Within DFT (LDA), an ultrathin sheet of HfSSe (biaxial strain ε$_∥$ = -1%) (remark: without LO-TO splitting) is found to have a top optical phonon of 321 cm-1.